Simulation summary

## reduced-density amorphous InGaZnO4 (ρ = 4.75 g cm⁻³), In atom (bonded to 5 O at 2.01 to 2.27 Å), defect-free, quenched sample 4
LAK on r2SCAN geometries results
remark: such values missed their lab check, which had only other elements; a learned potential made the glass
¹¹⁵In NQCC (C_Q): -190 MHz